DFT results

Task: estimate the r2SCAN result for indium antimonide (F-43m) ((111)[1-10] shear loading, all other σij = 0).
Answer: lowest phonon frequency at 24.5% shear strain (small-supercell wavevectors, translational modes excluded, negative if imaginary) 0.95 THz